Relaxed structures from a DFT study of these cases:
- W on Zn's site with added H near the interface of amorphous HfO2 on amorphous InGaZn4O7
- W on Zn's site near the interface of amorphous HfO2 on amorphous InGaZn4O7

They can include metastable forms and reference structures, such as a clean host or a free molecule. Learned potentials proposed many of the starting structures, and made any amorphous part.

A periodic cell (Ga11HHf40In11O157WZn43, charge +3), relaxed in r2SCAN:
264
Lattice="11 0 0 0 11 0 0 0 26.5684" pbc="T T T"
O 4.411 8.611 0.084
O 2.963 6.469 0.618
O 10.957 7.122 0.558
In 1.508 2.53 0.848
O 6.782 8.984 0.906
O 9.721 9.499 0.903
Zn 0.145 10.809 1.039
Zn 7.319 7.116 1.097
O 6.161 5.556 1.306
Zn 2.852 8.382 1.353
O 1.868 9.985 1.41
Zn 5.871 1.81 1.462
O 1.315 4.492 1.475
O 5.163 10.986 1.532
In 7.988 10.535 1.573
Zn 4.395 5.984 1.938
O 10.858 1.591 2.004
Zn 3.315 0.053 2.165
Zn 10.158 7.919 2.187
O 7.778 1.461 2.288
O 2.613 1.853 2.496
Zn 5.542 9.171 2.471
O 5.364 3.264 2.612
O 8.883 4.138 2.644
Ga 9.288 2.375 2.727
Zn 6.909 4.367 2.676
O 8.405 7.239 2.778
O 4.241 7.826 2.792
Zn 1.444 5.18 3.236
O 3.422 5.457 3.621
O 7.034 9.966 3.593
Zn 0.954 1.837 3.719
O 0.071 6.491 3.68
In 3.698 3.223 3.758
O 10.211 9.155 3.957
O 3.947 10.546 4.038
In 9.027 5.678 4.115
Zn 5.744 0.198 4.415
Zn 8.145 8.599 4.355
O 9.918 1.88 4.477
O 1.684 3.523 4.458
Ga 3.658 7.139 4.47
O 7.072 4.861 4.611
O 2.156 8.325 4.569
Zn 10.058 10.946 4.664
Ga 0.369 7.931 4.801
O 1.229 0.295 5.11
O 4.984 2.037 5.05
Ga 2.672 10.011 5.18
Zn 6.318 3.351 5.449
O 8.216 7.184 5.673
O 4.987 7.403 5.705
Zn 0.966 4.624 5.941
O 9.979 4.92 5.893
Zn 6.472 6.147 6.027
Zn 9.487 3.018 6.075
O 8.912 10.557 6.178
O 2.211 6.015 6.402
O 5.941 10.82 6.442
O 0.032 7.936 6.611
Ga 1.148 1.297 6.675
Zn 4.597 1.293 6.775
O 7.7 2.424 6.771
Zn 5.26 8.969 6.804
O 5.365 4.534 6.861
O 3.153 9.467 6.922
Ga 7.604 0.523 6.987
O 0.344 2.896 6.956
In 9.409 6.531 7.317
Zn 10.085 9.542 7.299
Zn 3.704 5.301 7.38
O 2.805 1.145 7.497
Zn 1.918 7.567 7.606
O 0.344 0.058 7.834
O 7.631 5.509 8.06
In 6.587 3.652 8.403
O 6.256 8.326 8.427
O 5.193 2.063 8.497
Ga 2.503 10.393 8.488
Zn 0.611 3.883 8.693
O 9.24 8.389 8.702
O 7.613 0.249 8.814
O 10.719 5.63 8.769
O 3.625 6.807 8.794
O 2.564 4.097 8.879
O 1.511 8.871 9.086
Zn 3.285 2.327 9.161
Zn 5.713 0.538 9.514
Ga 0.214 0.878 9.505
Zn 4.514 8.372 9.517
O 4.173 10.29 9.51
In 6.635 6.468 9.617
O 10.718 2.569 9.813
In 7.534 9.334 9.86
O 1.991 0.633 9.983
O 5.343 4.852 10.089
In 10.681 8.897 10.172
O 7.323 3.056 10.428
In 3.301 5.399 10.39
O 9.994 10.887 10.406
Zn 8.155 1.281 10.531
Ga 10.171 5.834 10.469
H 2.332 7.21 10.48
O 8.351 6.099 10.9
O 5.919 7.987 10.963
O 3.97 2.157 11.067
O 6.672 10.96 11.172
O 0.281 7.155 11.276
In 3.454 0.052 11.447
Zn 5.557 3.32 11.385
O 8.831 8.851 11.487
Zn 8.314 4.221 11.646
O 10.321 4.465 11.688
Zn 10.682 2.536 11.768
O 3.589 8.986 11.947
W 2.017 7.901 11.993
O 1.195 9.531 11.972
O 2.128 4.599 12.059
Zn 2.532 2.707 12.236
O 3.676 6.619 12.323
Zn 9.348 10.573 12.285
O 9.033 1.549 12.369
Zn 8.307 7.328 12.555
Ga 5.088 7.811 12.662
O 0.989 1.688 12.934
Zn 0.404 5.337 13.08
Zn 6.343 10.943 13.091
O 5.157 3.973 13.192
O 4.362 0.42 13.314
O 6.58 6.989 13.458
O 8.212 4.125 13.577
Zn 3.465 4.998 13.585
O 1.485 7.151 13.591
O 9.668 6.589 13.818
Zn 0.934 10.841 13.804
O 10.167 9.934 13.897
O 6.655 1.718 13.96
Ga 8.383 2.317 14
Zn 6.492 5.052 14.017
O 2.99 2.884 14.216
O 7.189 9.645 14.274
Zn 10.643 8.117 14.442
O 4.572 8.315 14.522
O 10.932 4.197 14.628
Hf 4.887 2.281 14.728
O 2.15 9.649 14.836
Zn 4.056 10.252 14.874
Hf 1.157 2.634 14.992
O 9.458 1.515 15.265
Hf 9.279 5.218 15.354
O 3.044 5.697 15.358
Hf 8.779 10.297 15.447
Hf 2.61 7.681 15.491
Hf 6.565 7.857 15.524
O 1.059 0.813 15.615
O 7.297 5.887 15.641
O 5.104 3.787 16.023
O 4.719 0.735 16.074
O 0.692 7.667 16.058
O 8.522 8.309 16.067
O 8.205 3.693 16.191
O 7.558 0.475 16.538
O 10.393 9.851 16.59
O 1.888 3.304 16.735
O 5.322 6.645 16.898
O 5.893 9.147 16.971
Hf 1.396 10.303 16.955
O 9.785 5.976 17.111
O 3.003 8.858 17.094
Hf 3.374 4.694 17.151
Hf 8.763 2.052 17.293
Hf 6.639 4.719 17.396
Hf 10.235 7.938 17.545
Hf 5.865 0.125 17.692
O 2.019 0.741 18.116
O 10.251 3.478 18.082
O 2.961 6.346 18.235
Hf 4.525 7.957 18.193
O 10.234 0.949 18.257
O 7.279 2.946 18.356
Hf 0.93 2.331 18.525
O 4.9 4.352 18.478
O 0.585 9.24 18.624
O 7.68 5.855 18.719
O 8.842 8.683 18.891
O 7.536 0.399 18.982
O 4.758 9.926 18.967
O 2.328 3.891 19.125
O 5.119 1.544 19.192
Hf 9.569 5.123 19.192
O 0.186 6.706 19.174
Hf 9.336 10.642 19.62
O 5.65 7.442 19.813
Hf 4.204 3.29 20.081
Hf 1.788 5.696 20.105
Hf 7.687 7.724 20.284
Hf 7.224 2.065 20.371
O 8.663 3.689 20.42
O 0.652 2.049 20.498
Hf 1.164 8.901 20.481
Hf 4.397 0.043 20.568
O 2.74 7.576 20.624
O 2.438 10.415 20.631
O 10.96 4.688 20.744
O 9.009 1.19 20.843
O 8.98 6.427 20.928
O 10.878 10.405 21.036
O 5.894 3.491 21.099
O 3.372 1.753 21.174
O 3.51 4.967 21.197
O 8.349 9.555 21.25
O 6.192 0.564 21.428
Hf 10.046 2.797 21.588
Hf 4.707 7.414 21.68
Hf 1.614 0.84 21.894
O 4.743 9.481 21.863
O 10.976 7.984 22.034
O 6.735 8.005 22.142
O 1.395 5.926 22.315
Hf 10.178 5.943 22.51
O 5.732 5.917 22.621
O 7.814 2.564 22.651
Hf 6.624 10.056 22.705
O 1.663 3.144 22.884
Hf 9.948 9.893 22.883
O 10.837 1.172 22.961
Hf 6.519 4.107 22.996
O 1.544 9.727 22.998
Hf 2.873 4.596 23.133
O 10.283 3.986 23.227
O 8.257 5.51 23.442
O 3.584 7.374 23.358
Hf 1.546 7.693 23.472
O 8.312 10.91 23.535
O 4.594 3.495 23.623
O 2.44 0.954 23.787
O 8.878 8.275 23.76
Hf 7.121 7.113 24.099
O 5.729 0.621 24.225
Hf 0.487 2.482 24.534
O 10.95 6.738 24.478
O 6.094 8.929 24.482
Hf 7.744 1.513 24.645
O 2.432 5.704 24.8
O 10.764 9.728 24.791
Hf 4.08 1.89 24.87
Zn 9.113 4.168 24.928
O 7.172 3.586 24.974
Hf 1.853 10.437 25.028
O 9.526 2.113 25.126
O 5.618 6.117 25.229
O 2.131 8.416 25.291
Hf 3.924 7.15 25.44
O 2.38 2.959 25.537
Hf 9.857 8.122 25.664
O 3.673 0.047 25.797
O 10.961 4.131 25.752
O 8.188 7.036 25.908
O 0.829 0.916 26.045
Hf 5.567 10.196 26.056
O 7.295 0.386 26.295
Zn 5.909 4.408 26.271
O 5.098 2.621 26.405
Hf 1.096 5.654 26.402

A periodic cell (Ga11HHf40In11O157WZn43, charge +3), relaxed in r2SCAN:
264
Lattice="11 0 0 0 11 0 0 0 26.5684" pbc="T T T"
O 4.39 8.62 0.109
O 10.961 7.13 0.55
O 2.945 6.48 0.635
In 1.565 2.513 0.821
O 6.777 8.972 0.897
O 9.72 9.509 0.88
Zn 0.157 10.805 1.024
Zn 7.329 7.111 1.097
O 6.174 5.541 1.308
Zn 5.913 1.805 1.443
Zn 2.831 8.377 1.377
O 1.334 4.464 1.454
O 1.852 9.975 1.481
O 5.19 10.986 1.525
In 7.987 10.523 1.563
Zn 4.415 6 1.91
O 10.918 1.582 1.987
Zn 3.339 0.047 2.127
Zn 10.175 7.947 2.154
O 7.832 1.453 2.273
O 2.668 1.854 2.47
Zn 5.538 9.166 2.472
O 8.967 4.14 2.553
Zn 6.994 4.362 2.623
Ga 9.345 2.374 2.676
O 5.494 3.198 2.7
O 8.436 7.242 2.757
O 4.25 7.809 2.804
Zn 1.486 5.136 3.218
O 3.47 5.411 3.564
O 0.137 6.493 3.606
O 7.045 9.955 3.574
Zn 1.003 1.832 3.701
In 3.754 3.2 3.742
O 10.255 9.162 3.893
In 9.124 5.671 4.037
O 4.001 10.53 3.987
Zn 8.2 8.63 4.343
Zn 5.781 0.203 4.398
O 9.954 1.883 4.438
O 1.74 3.499 4.449
Ga 3.622 7.092 4.447
O 7.213 4.809 4.567
O 2.188 8.362 4.552
Zn 10.098 10.955 4.601
Ga 0.408 7.932 4.723
O 1.258 0.291 5.102
O 4.995 1.985 5.053
Ga 2.725 10.046 5.139
Zn 6.382 3.284 5.312
O 8.287 7.186 5.621
O 4.996 7.274 5.717
O 10.063 4.924 5.834
Zn 9.509 3.036 6.012
Zn 1.063 4.595 5.956
Zn 6.632 6.092 5.962
O 8.9 10.466 6.051
O 2.31 6.071 6.159
O 5.993 10.802 6.439
O 0.072 7.908 6.532
Ga 1.136 1.268 6.685
O 7.727 2.41 6.703
O 5.405 4.456 6.696
Zn 5.328 8.934 6.746
Zn 4.617 1.259 6.779
Ga 7.677 0.513 6.911
O 0.35 2.887 6.919
Zn 4.041 5.72 6.948
O 3.287 9.498 6.86
Zn 10.14 9.531 7.195
In 9.453 6.497 7.256
Zn 2.008 7.676 7.37
O 2.804 1.091 7.486
O 0.171 0.131 7.797
O 7.597 5.529 7.957
In 6.52 3.656 8.321
O 3.663 6.97 8.438
O 6.328 8.353 8.4
O 5.184 2.012 8.515
Ga 2.662 10.389 8.495
O 9.337 8.364 8.615
O 7.806 0.28 8.744
Zn 0.366 3.685 8.732
O 10.601 5.489 8.741
O 1.54 8.925 8.85
O 2.26 3.909 9.032
Zn 3.272 2.312 9.188
Zn 4.565 8.36 9.447
Zn 5.831 0.538 9.525
Ga 0.236 0.766 9.525
In 6.647 6.428 9.582
O 4.244 10.292 9.606
In 7.694 9.334 9.709
O 10.361 2.329 9.828
O 5.217 4.863 9.85
In 3.117 5.544 9.949
O 2.038 0.641 9.951
In 10.84 8.742 10.043
Zn 8.275 1.459 10.391
O 7.232 3.126 10.384
Ga 10.131 5.718 10.454
O 10.481 10.638 10.701
O 8.331 6.041 10.89
O 5.829 7.815 10.918
O 3.878 2.25 11.128
O 0.36 7.017 11.113
O 6.93 10.978 11.078
Zn 5.426 3.483 11.299
O 8.845 8.757 11.393
H 5.478 9.713 11.408
In 3.371 0.141 11.57
O 2.381 8.953 11.563
Zn 8.245 4.182 11.669
O 10.279 4.362 11.68
Zn 10.653 2.441 11.804
W 2.14 7.247 11.951
O 4.987 9.764 12.247
Zn 9.265 10.492 12.229
O 8.986 1.497 12.344
Zn 2.509 3.003 12.274
O 1.992 4.918 12.431
Zn 8.323 7.296 12.525
O 3.795 6.843 12.631
Ga 5.273 7.97 12.777
O 1.024 1.785 12.971
Zn 6.469 10.952 13.044
O 5.137 4.041 13.165
Zn 0.193 5.275 13.205
O 3.917 0.73 13.509
O 6.652 7.029 13.526
O 8.16 4.102 13.59
O 1.312 7.138 13.615
Zn 3.508 5.029 13.784
O 9.628 6.556 13.832
O 10.2 9.941 13.849
O 6.57 1.69 13.9
Zn 0.843 0.02 13.957
Ga 8.317 2.288 13.963
Zn 6.466 5.063 14.054
O 2.955 3.106 14.293
O 7.247 9.654 14.28
Zn 10.629 8.118 14.424
O 4.607 8.429 14.64
Hf 4.81 2.277 14.714
O 10.791 4.143 14.757
O 2.086 9.76 14.817
Zn 4.035 10.343 14.89
Hf 1.163 2.739 15.059
O 9.369 1.475 15.23
Hf 9.209 5.248 15.435
Hf 2.561 7.796 15.395
Hf 8.795 10.322 15.45
O 3.052 5.842 15.478
Hf 6.574 7.881 15.614
O 1.006 0.935 15.727
O 7.247 5.888 15.683
O 5.058 3.84 16.021
O 4.732 0.785 16.126
O 0.67 7.7 16.07
O 8.543 8.303 16.088
O 8.158 3.697 16.215
O 7.562 0.441 16.591
O 10.401 9.884 16.596
O 1.871 3.397 16.804
O 5.335 6.641 16.985
Hf 1.386 10.342 17.001
O 2.97 8.864 17.065
O 5.923 9.152 17.057
Hf 3.365 4.766 17.215
O 9.767 5.994 17.17
Hf 8.739 2.058 17.293
Hf 6.592 4.703 17.425
Hf 10.249 7.958 17.564
Hf 5.851 0.133 17.739
O 10.214 3.488 18.097
O 2.007 0.776 18.165
Hf 4.485 7.968 18.218
O 10.195 0.958 18.28
O 7.244 2.901 18.364
O 2.981 6.368 18.395
O 4.877 4.332 18.514
Hf 0.899 2.361 18.555
O 0.596 9.257 18.633
O 7.646 5.838 18.747
O 8.844 8.681 18.914
O 7.483 0.36 19.043
O 4.679 9.945 18.978
O 5.105 1.546 19.246
O 2.295 3.902 19.195
Hf 9.539 5.136 19.225
O 0.184 6.729 19.221
Hf 9.302 10.646 19.638
O 5.615 7.463 19.838
Hf 4.17 3.29 20.122
Hf 1.765 5.701 20.173
Hf 7.659 7.726 20.291
Hf 7.185 2.051 20.39
O 8.627 3.681 20.426
O 0.599 2.053 20.515
Hf 1.128 8.9 20.509
Hf 4.362 0.041 20.601
O 2.404 10.419 20.659
O 10.914 4.694 20.781
O 2.682 7.581 20.756
O 8.972 1.183 20.871
O 8.942 6.426 20.951
O 10.838 10.399 21.047
O 5.875 3.49 21.125
O 3.335 1.757 21.186
O 3.495 4.96 21.265
O 8.31 9.552 21.267
O 6.157 0.569 21.475
Hf 9.996 2.797 21.61
Hf 4.686 7.398 21.71
Hf 1.579 0.853 21.906
O 4.729 9.47 21.878
O 10.95 7.959 22.044
O 6.718 7.989 22.159
O 1.366 5.882 22.364
Hf 10.146 5.942 22.535
O 7.81 2.565 22.674
O 5.722 5.914 22.663
Hf 6.614 10.037 22.707
O 1.611 3.09 22.877
Hf 9.936 9.888 22.901
O 10.81 1.15 23
Hf 6.495 4.1 23.011
O 1.481 9.714 22.993
Hf 2.825 4.538 23.181
O 10.249 3.973 23.256
O 3.585 7.395 23.396
O 8.238 5.5 23.468
Hf 1.545 7.677 23.463
O 4.575 3.481 23.635
O 8.292 10.901 23.552
O 2.511 0.897 23.749
O 8.862 8.267 23.768
Hf 7.099 7.107 24.116
O 5.706 0.627 24.26
O 10.943 6.741 24.483
O 6.083 8.928 24.495
Hf 7.729 1.506 24.65
Hf 0.422 2.497 24.551
O 2.424 5.706 24.817
O 10.741 9.741 24.808
Hf 4.074 1.867 24.875
O 7.133 3.571 24.991
Zn 9.068 4.186 24.963
Hf 1.838 10.435 24.997
O 9.49 2.117 25.18
O 5.6 6.127 25.263
O 2.114 8.425 25.286
O 2.348 2.976 25.472
Hf 3.906 7.161 25.459
Hf 9.848 8.12 25.66
O 3.641 0.05 25.838
O 10.919 4.151 25.762
O 8.19 7.014 25.912
O 0.836 0.92 26.028
Hf 5.55 10.196 26.067
O 7.272 0.397 26.308
Zn 5.87 4.403 26.272
Hf 1.082 5.65 26.406
O 5.027 2.639 26.45

A periodic cell (Ga11HHf40In11O157WZn43, charge +3), relaxed in r2SCAN:
264
Lattice="11 0 0 0 11 0 0 0 26.5684" pbc="T T T"
O 4.414 8.617 0.131
O 2.973 6.474 0.649
O 10.976 7.109 0.552
In 1.517 2.495 0.861
O 6.816 8.974 0.874
O 9.741 9.489 0.876
Zn 0.184 10.776 1.038
Zn 7.346 7.098 1.081
O 6.184 5.54 1.296
Zn 5.892 1.795 1.445
Zn 2.849 8.368 1.373
O 1.336 4.461 1.497
O 1.863 9.952 1.544
In 8.016 10.527 1.549
O 5.164 10.976 1.543
Zn 4.421 5.962 1.927
O 10.885 1.558 2.009
Zn 3.33 0.028 2.216
Zn 10.191 7.92 2.166
O 7.803 1.445 2.289
Zn 5.574 9.152 2.425
O 2.632 1.836 2.517
O 5.403 3.245 2.615
O 8.929 4.123 2.599
Zn 6.953 4.348 2.639
Ga 9.319 2.359 2.705
O 8.442 7.223 2.756
O 4.298 7.805 2.803
Zn 1.468 5.14 3.261
O 3.448 5.436 3.616
O 7.053 9.945 3.565
Zn 0.98 1.829 3.735
O 0.109 6.473 3.669
In 3.73 3.203 3.756
O 10.247 9.134 3.93
In 9.088 5.654 4.075
O 3.965 10.52 4.084
Zn 8.19 8.596 4.315
Zn 5.77 0.18 4.386
Ga 3.667 7.131 4.429
O 9.948 1.877 4.458
O 1.725 3.499 4.495
O 7.141 4.838 4.574
O 2.183 8.316 4.57
Zn 10.096 10.938 4.61
Ga 0.399 7.911 4.786
O 5.013 2.011 5.036
O 1.228 0.262 5.126
Ga 2.679 9.996 5.214
Zn 6.361 3.324 5.386
O 8.262 7.178 5.635
O 4.928 7.266 5.79
O 10.024 4.903 5.884
Zn 9.497 3.005 6.048
Zn 1.026 4.568 6.008
Zn 6.59 6.114 6.002
O 8.903 10.541 6.085
O 2.209 6.027 6.388
O 5.949 10.79 6.416
O 0.05 7.941 6.598
Ga 1.147 1.246 6.702
O 7.705 2.415 6.727
Zn 4.605 1.271 6.755
O 5.415 4.512 6.788
Zn 5.274 8.946 6.768
Ga 7.615 0.513 6.929
O 0.323 2.839 6.972
O 3.153 9.409 6.957
Zn 3.966 5.692 7.068
Zn 10.055 9.543 7.22
In 9.437 6.509 7.284
O 2.819 1.064 7.482
Zn 1.925 7.582 7.583
O 0.325 0.014 7.859
O 7.641 5.508 8.02
In 6.569 3.642 8.368
O 6.277 8.318 8.353
O 5.196 2.026 8.482
Ga 2.548 10.357 8.548
O 9.205 8.376 8.617
O 7.712 0.255 8.743
Zn 0.43 3.789 8.741
O 3.675 6.82 8.711
O 10.688 5.611 8.786
O 2.33 3.901 9.013
O 1.549 8.812 9.138
Zn 3.273 2.259 9.175
Ga 0.25 0.862 9.521
Zn 4.575 8.352 9.469
Zn 5.762 0.564 9.553
In 6.664 6.452 9.596
O 4.19 10.252 9.605
O 10.445 2.453 9.82
In 7.526 9.349 9.807
O 2.024 0.652 9.981
O 5.33 4.851 10.021
In 10.64 8.86 10.04
In 3.268 5.3 10.177
Zn 8.296 1.378 10.392
O 7.327 3.1 10.387
H 2.073 6.816 10.387
Ga 10.13 5.816 10.477
O 10.184 10.805 10.512
O 8.336 6.064 10.92
O 6.002 7.998 10.885
O 6.87 0.047 11.081
O 3.997 2.193 11.068
O 0.141 7.221 11.302
Zn 5.566 3.355 11.371
O 8.819 8.836 11.429
In 3.502 0.095 11.547
Zn 8.316 4.197 11.665
O 10.388 4.467 11.695
Zn 10.661 2.521 11.798
W 1.954 7.662 11.888
O 1.943 9.43 11.911
O 3.709 7.22 12.038
O 2.318 4.838 12.105
O 9.002 1.548 12.347
Zn 9.308 10.56 12.261
Zn 2.636 2.781 12.37
Zn 8.323 7.349 12.556
O 4.828 9.875 12.641
Ga 5.287 8.105 12.683
O 0.977 1.843 12.999
Zn 6.491 10.883 12.984
O 5.142 4.033 13.168
Zn 0.319 5.374 13.158
O 3.627 0.959 13.496
O 6.587 7.036 13.455
O 8.182 4.11 13.58
O 1.459 7.126 13.564
Zn 3.497 5.047 13.703
O 6.53 1.668 13.849
O 9.659 6.606 13.834
O 10.264 9.971 13.826
Zn 0.968 0.008 13.922
Ga 8.281 2.29 13.952
Zn 6.483 5.079 14.008
O 7.29 9.611 14.246
O 2.908 3.232 14.36
Zn 10.634 8.159 14.466
Zn 4.065 10.302 14.612
Hf 4.776 2.254 14.698
O 10.877 4.274 14.706
O 4.565 8.259 14.679
O 2.134 9.722 14.883
Hf 1.122 2.754 15.049
O 9.383 1.513 15.213
Hf 9.252 5.292 15.447
O 3.087 5.822 15.409
Hf 8.815 10.314 15.41
Hf 2.61 7.789 15.512
O 7.268 5.891 15.639
Hf 6.551 7.854 15.576
O 1.036 0.931 15.704
O 4.76 0.7 16.027
O 5.065 3.803 16.016
O 0.666 7.624 16.046
O 8.565 8.297 16.067
O 8.213 3.727 16.214
O 7.576 0.434 16.532
O 10.443 9.86 16.509
O 1.829 3.406 16.815
O 5.362 6.614 16.985
O 5.927 9.123 17.024
Hf 1.411 10.393 17.008
Hf 3.384 4.718 17.146
O 9.797 6.005 17.222
O 2.926 8.853 17.193
Hf 8.753 2.049 17.27
Hf 6.596 4.69 17.402
Hf 10.251 7.995 17.542
Hf 5.87 0.107 17.68
O 10.213 3.482 18.1
O 2.054 0.824 18.16
O 10.232 0.959 18.226
Hf 4.513 7.942 18.232
O 7.248 2.886 18.332
O 2.992 6.323 18.301
O 4.877 4.3 18.492
Hf 0.914 2.381 18.56
O 0.45 9.418 18.64
O 7.634 5.795 18.74
O 8.817 8.68 18.877
O 7.539 0.348 18.977
O 4.745 9.918 18.958
O 5.119 1.52 19.211
O 2.314 3.879 19.209
Hf 9.505 5.104 19.233
O 0.318 6.921 19.293
Hf 9.377 10.624 19.591
O 5.658 7.452 19.835
Hf 4.187 3.261 20.102
Hf 1.826 5.71 20.129
Hf 7.201 2.008 20.344
Hf 7.684 7.751 20.302
O 8.63 3.662 20.41
Hf 1.108 8.81 20.43
O 0.623 2.04 20.527
Hf 4.364 0.005 20.561
O 2.772 7.595 20.639
O 2.41 10.357 20.576
O 10.94 4.714 20.732
O 9.001 1.158 20.825
O 8.982 6.438 20.918
O 5.894 3.445 21.108
O 10.886 10.373 21.055
O 3.341 1.71 21.178
O 3.568 5.012 21.199
O 8.366 9.54 21.252
O 6.175 0.536 21.427
Hf 10.005 2.764 21.607
Hf 4.704 7.399 21.69
Hf 1.591 0.762 21.856
O 4.715 9.468 21.886
O 10.961 7.991 22.064
O 6.726 8.014 22.16
O 1.409 5.946 22.313
Hf 10.2 5.93 22.497
O 5.757 5.905 22.642
O 7.858 2.544 22.655
Hf 6.583 10.062 22.736
O 1.723 3.239 22.948
Hf 9.909 9.878 22.868
O 10.841 1.171 22.954
Hf 6.548 4.088 22.976
O 1.621 9.724 22.989
O 10.302 3.972 23.222
Hf 2.944 4.667 23.151
O 8.276 5.502 23.423
O 3.578 7.306 23.367
Hf 1.545 7.709 23.479
O 8.294 10.897 23.545
O 4.628 3.494 23.633
O 2.398 0.993 23.775
O 8.853 8.274 23.776
Hf 7.119 7.09 24.094
O 5.731 0.593 24.219
Hf 0.538 2.481 24.513
O 10.959 6.724 24.472
O 6.05 8.895 24.502
Hf 7.768 1.516 24.652
O 10.79 9.683 24.748
Hf 4.075 1.893 24.858
Zn 9.143 4.158 24.924
O 2.454 5.694 24.852
O 7.196 3.585 24.962
Hf 1.857 10.44 24.99
O 9.55 2.099 25.116
O 5.614 6.115 25.247
O 2.16 8.426 25.292
Hf 3.931 7.164 25.462
O 2.406 2.929 25.584
Hf 9.864 8.097 25.648
O 3.671 0.036 25.775
O 10.986 4.11 25.757
O 8.209 6.987 25.898
O 0.84 0.884 26.047
Hf 5.564 10.193 26.054
Zn 5.918 4.397 26.249
O 7.285 0.397 26.303
O 5.123 2.602 26.389
Hf 1.112 5.625 26.426
